DFT results

r2SCAN gives LaTaReO6 in P-4n2 a gain of the lowest order found, collinear or not, over the try's own of 2.7 meV per magnetic atom, a gain of a non-collinear order with the crystal held of 1.8 meV per magnetic atom, an angle between the nearest spins that lie on no one line of 150 °, a gain of a non-collinear order over the lowest collinear one of 2.7 meV per magnetic atom, a gain of a non-coplanar order over the lowest flat or collinear one of 0.0 meV per magnetic atom and a lead of the lowest order, collinear or not, over parallel spins of 226 meV per magnetic atom.
r2SCAN+U predicts that CuFeO2 in P3m1, #156 has a gain of the lowest order found, collinear or not, over the try's own of 10.4 meV per magnetic atom, a gain of a non-collinear order with the crystal held of 12.4 meV per magnetic atom, an angle between the nearest spins that lie on no one line of 120 °, a gain of a non-collinear order over the lowest collinear one of 10.4 meV per magnetic atom, a gain of a non-coplanar order over the lowest flat or collinear one of 0.0 meV per magnetic atom and a lead of the lowest order, collinear or not, over parallel spins of 126 meV per magnetic atom.
r2SCAN predicts that Ca2ZnIrO6 in P21/c has a gain of the lowest order found, collinear or not, over the try's own of 0.0 meV per magnetic atom, a gain of a non-collinear order with the crystal held of 0.0 meV per magnetic atom, a gain of a non-collinear order over the lowest collinear one of 0.0 meV per magnetic atom, a gain of a non-coplanar order over the lowest flat or collinear one of 0.0 meV per magnetic atom, a lead of the lowest order, collinear or not, over parallel spins of 31 meV per magnetic atom and a magnetisation with spins free to turn of 0.00 T.
r2SCAN predicts that MgV3O9 in C2/c, #15 has a gain of the lowest order found, collinear or not, over the try's own of 0.0 meV per magnetic atom, a gain of a non-collinear order with the crystal held of 0.0 meV per magnetic atom, a gain of a non-collinear order over the lowest collinear one of 0.0 meV per magnetic atom, a gain of a non-coplanar order over the lowest flat or collinear one of 0.0 meV per magnetic atom, a lead of the lowest order, collinear or not, over parallel spins of 0.0 meV per magnetic atom and a magnetisation with spins free to turn of 0.06 T.